DFT results

- Ca3LaSe4 (space group Cmmm): r2SCAN+rVV10 La 5d orbital occupancy per atom 2.2, La 4f orbital occupancy per atom 0.2, centre of gravity of the occupied La 4f states with respect to the Fermi energy -3.42 eV, Se 4p orbital occupancy per atom 5.1, centre of gravity of the occupied Se 4p states with respect to the Fermi energy -4.32 eV
- Pd9InBi2 (space group P4/mmm, no. 123): r2SCAN meta-GGA Bi 6s orbital occupancy per atom 1.7, centre of gravity of the occupied Bi 6s states with respect to the Fermi energy -11.48 eV, Bi 6p orbital occupancy per atom 2.9, centre of gravity of the occupied Bi 6p states with respect to the Fermi energy -4.80 eV
- CsPaH2F8 (space group P-3): r2SCAN meta-GGA Cs 5p orbital occupancy per atom 6.0, occupied Cs 5p band centre relative to the VBM -3.97 eV, Pa 6d orbital occupancy per atom 1.3, occupied Pa 6d band centre relative to the VBM -2.21 eV, Pa 5f orbital occupancy per atom 1.4, occupied Pa 5f band centre relative to the VBM -1.30 eV
- Ti4Fe7Ge6 (space group Im-3m, no. 229): r2SCAN meta-GGA Ti 3d orbital occupancy per atom 3.0, centre of gravity of the occupied Ti 3d states with respect to the Fermi energy -1.98 eV, Fe 3d orbital occupancy per atom 6.8, centre of gravity of the occupied Fe 3d states with respect to the Fermi energy -2.45 eV, Ge 4s orbital occupancy per atom 1.4, centre of gravity of the occupied Ge 4s states with respect to the Fermi energy -9.40 eV
- C14H6K2O18Tb2 (space group P-1, no. 2): r2SCAN+rVV10 K 3p orbital occupancy per atom 6.0, occupied K 3p band centre relative to the VBM -11.23 eV, Tb 5d orbital occupancy per atom 1.2, occupied Tb 5d band centre relative to the VBM -4.16 eV, H 1s orbital occupancy per atom 0.5, occupied H 1s band centre relative to the VBM -6.25 eV
- Pd2AgSn8 (space group C2/m, no. 12): r2SCAN meta-GGA Sn 5p orbital occupancy per atom 2.4, centre of gravity of the occupied Sn 5p states with respect to the Fermi energy -3.19 eV
- Sn2IF3 (space group Cmcm): r2SCAN meta-GGA Sn 5s orbital occupancy per atom 1.8, occupied Sn 5s band centre relative to the VBM -4.41 eV, Sn 5p orbital occupancy per atom 1.0, occupied Sn 5p band centre relative to the VBM -4.07 eV, I 5p orbital occupancy per atom 5.4, occupied I 5p band centre relative to the VBM -1.25 eV
- ScWIr6 (space group P4/mmm, no. 123): r2SCAN meta-GGA Sc 3d orbital occupancy per atom 2.0, centre of gravity of the occupied Sc 3d states with respect to the Fermi energy -2.88 eV, W 5d orbital occupancy per atom 4.8, centre of gravity of the occupied W 5d states with respect to the Fermi energy -3.85 eV, Ir 5d orbital occupancy per atom 7.9, centre of gravity of the occupied Ir 5d states with respect to the Fermi energy -3.38 eV
- NbMn2Rh3 (space group Cmmm, no. 65): r2SCAN meta-GGA Nb 4d orbital occupancy per atom 4.1, centre of gravity of the occupied Nb 4d states with respect to the Fermi energy -3.65 eV, Mn 3d orbital occupancy per atom 5.5, centre of gravity of the occupied Mn 3d states with respect to the Fermi energy -3.13 eV, Rh 4d orbital occupancy per atom 8.4, centre of gravity of the occupied Rh 4d states with respect to the Fermi energy -3.29 eV
- La2Ag4Zn3Al (space group P-4m2): r2SCAN meta-GGA La 5d orbital occupancy per atom 2.4, centre of gravity of the occupied La 5d states with respect to the Fermi energy -1.97 eV, La 4f orbital occupancy per atom 0.2, centre of gravity of the occupied La 4f states with respect to the Fermi energy -1.48 eV, Ag 4d orbital occupancy per atom 9.8, centre of gravity of the occupied Ag 4d states with respect to the Fermi energy -5.23 eV
- BaSn2O3 (space group C2/m, no. 12): r2SCAN+rVV10 O 2p orbital occupancy per atom 5.1, occupied O 2p band centre relative to the VBM -4.44 eV
- CaRhPdSn2 (space group P4/nmm, no. 129): r2SCAN meta-GGA Sn 5p orbital occupancy per atom 2.9, centre of gravity of the occupied Sn 5p states with respect to the Fermi energy -3.06 eV
- C6H8BaO10S2 (space group P-1): r2SCAN+rVV10 Ba 5p orbital occupancy per atom 6.0, occupied Ba 5p band centre relative to the VBM -11.14 eV, H 1s orbital occupancy per atom 0.4, occupied H 1s band centre relative to the VBM -7.24 eV, C 2p orbital occupancy per atom 2.6, occupied C 2p band centre relative to the VBM -5.16 eV
- Rh3PtB2 (space group Pm, no. 6): r2SCAN meta-GGA Rh 4d orbital occupancy per atom 8.2, centre of gravity of the occupied Rh 4d states with respect to the Fermi energy -2.77 eV, Pt 5d orbital occupancy per atom 8.8, centre of gravity of the occupied Pt 5d states with respect to the Fermi energy -3.84 eV, B 2p orbital occupancy per atom 2.4, centre of gravity of the occupied B 2p states with respect to the Fermi energy -4.70 eV
- C8H24Cl2N2O (space group C2/c, no. 15): r2SCAN+rVV10 N 2p orbital occupancy per atom 4.0, occupied N 2p band centre relative to the VBM -6.84 eV, Cl 3p orbital occupancy per atom 5.7, occupied Cl 3p band centre relative to the VBM -0.37 eV
- blossite (copper(II) pyrovanadate): r2SCAN meta-GGA Cu 3d orbital occupancy per atom 9.1, occupied Cu 3d band centre relative to the VBM -1.89 eV, V 3d orbital occupancy per atom 2.9, occupied V 3d band centre relative to the VBM -3.86 eV, O 2p orbital occupancy per atom 4.9, occupied O 2p band centre relative to the VBM -3.15 eV
- Cs6RaI8 (space group R-3, no. 148): r2SCAN+rVV10 Cs 5p orbital occupancy per atom 6.0, occupied Cs 5p band centre relative to the VBM -7.15 eV, I 5p orbital occupancy per atom 5.8, occupied I 5p band centre relative to the VBM -0.66 eV
- Ba6Sc2Ga4O15 (space group P2/c): r2SCAN meta-GGA Ba 5p orbital occupancy per atom 5.9, occupied Ba 5p band centre relative to the VBM -10.35 eV, Sc 3d orbital occupancy per atom 1.2, occupied Sc 3d band centre relative to the VBM -2.11 eV, Ga 4s orbital occupancy per atom 0.5, occupied Ga 4s band centre relative to the VBM -4.98 eV
- LaMg3Ga2 (space group C2/m, no. 12): r2SCAN meta-GGA La 5d orbital occupancy per atom 2.3, centre of gravity of the occupied La 5d states with respect to the Fermi energy -1.73 eV, La 4f orbital occupancy per atom 0.1, centre of gravity of the occupied La 4f states with respect to the Fermi energy -1.15 eV, Ga 4s orbital occupancy per atom 1.4, centre of gravity of the occupied Ga 4s states with respect to the Fermi energy -6.33 eV
- BiPO4 (space group P21/m): r2SCAN meta-GGA O 2p orbital occupancy per atom 5.0, occupied O 2p band centre relative to the VBM -2.86 eV
- DyCuSn (space group P63mc, no. 186): r2SCAN meta-GGA Sn 5p orbital occupancy per atom 3.3, centre of gravity of the occupied Sn 5p states with respect to the Fermi energy -2.71 eV
- C10H18OS4 (space group P21): r2SCAN+rVV10 C 2p orbital occupancy per atom 3.0, occupied C 2p band centre relative to the VBM -5.57 eV, H 1s orbital occupancy per atom 0.7, occupied H 1s band centre relative to the VBM -5.66 eV, O 2p orbital occupancy per atom 4.6, occupied O 2p band centre relative to the VBM -4.34 eV
- Cu2WTe4 (space group I-42m, no. 121): r2SCAN+rVV10 Te 5p orbital occupancy per atom 4.3, occupied Te 5p band centre relative to the VBM -2.91 eV
- La4RhAg3 (space group P4/mmm): r2SCAN meta-GGA La 5d orbital occupancy per atom 2.2, centre of gravity of the occupied La 5d states with respect to the Fermi energy -1.89 eV, La 4f orbital occupancy per atom 0.2, centre of gravity of the occupied La 4f states with respect to the Fermi energy -1.63 eV, Rh 4d orbital occupancy per atom 8.4, centre of gravity of the occupied Rh 4d states with respect to the Fermi energy -2.28 eV